With r2SCAN meta-GGA, we obtain for Nb5 Os1 Re2 (space group I4/mmm) a shear modulus μ of 116 GPa and an E of 301 GPa.

Calculations on F42 Mg1 Pt7 Sr6 (space group R-3) with r2SCAN0 yield a density of 5.19 g cm⁻³ and an energy relative to competing phases of 30 meV atom⁻¹.

Calculations on Cr1 O48 Ti23 (space group P1) with r2SCAN+U yield a ΔH<sub>f</sub> of -3.23 eV/atom.

Calculations on LuMo(PO4)3 (space group P21/c) with r2SCAN meta-GGA yield a bulk modulus of 50 GPa.

Calculations on Ir1 Mo17 S36 (space group Cm) with HSE06+D3 yield a calculated band gap E<sub>g</sub> of 0.28 eV.

Calculations on Ac3 O7 V1 (space group P6<sub>3</sub>) with HSE06 hybrid DFT yield a calculated band gap E<sub>g</sub> of 4.25 eV.

With r2SCAN meta-GGA, we obtain for Hf2 N6 Rb1 Sc3 (space group P-3m1) a bulk modulus of 169 GPa.

Calculations on Ba1 Cd1 Sr1 Te3 (space group Pnma) with r2SCAN+rVV10 yield a V/N of 35.9 Å3/atom.

Calculations on HfTi3N2 (space group Amm2) with r2SCAN+rVV10 yield a shear modulus μ of 113 GPa and an E of 289 GPa.

With r2SCAN+rVV10, we obtain for Au1 Cs1 Se2 Te1 (space group C2/m) a shear modulus μ of 7 GPa and an E of 18 GPa.

Calculations on Al1 Ca2 Cl1 O3 (space group P4/nmm) with r2SCAN+rVV10 yield a magnetic moment per atom of 0.00 μ_B/atom.

With r2SCAN meta-GGA, we obtain for the (131) face of Ge2 Pr1 Ru1 (space group Cmcm) a γ<sub>surf</sub> of 1.03 J/m^2.